Calculated properties

CrMoCN in P3m1 by WC -> density of states within about 0.2 eV of the Fermi level 0.485 states/eV per atom, mean Fermi velocity 4.192 10⁵ m/s
AuSi₄Sb₂ in #12, -2% equibiaxial strain in (001) by DFT-r2SCAN -> density of states within about 0.2 eV of the Fermi level 0.257 states/eV per atom, energy relative to the unstrained cell 9.326 meV/atom, mean in-plane stress, positive in tension -3.554 GPa
PbZnTe₂ in #166, P = 1.5 GPa by DFT-PBEsol -> density of states within about 0.2 eV of the Fermi level 0.232 states/eV per atom, mean Fermi velocity 6.335 10⁵ m/s
Hf6AlGaN2 in Amm2 by MS1 -> density of states within about 0.2 eV of the Fermi level 0.464 states/eV per atom
Ag₇Ge in #225, under biaxial strain of +1% in the (001) plane, other dimensions fixed by DFT-PBEsol -> density of states within about 0.2 eV of the Fermi level 0.277 states/eV per atom, energy relative to the unstrained cell 2.204 meV/atom, mean in-plane stress, positive in tension 2.210 GPa
V₄IrNi₃ in #166, P = 1.5 GPa by DFT-r2SCAN (remark: doubtful) -> density of states within about 0.2 eV of the Fermi level 0.826 states/eV per atom, spin polarisation near the Fermi level -23.80 %, largest spin moment on one atom 1.365 μB
Ti₃Se₄ in #12 by TM -> density of states within about 0.2 eV of the Fermi level 0.739 states/eV per atom, spin polarisation near the Fermi level 20.88 %
GaAlNBi in #156 by DFT-PBEsol -> density of states within about 0.2 eV of the Fermi level 0.287 states/eV per atom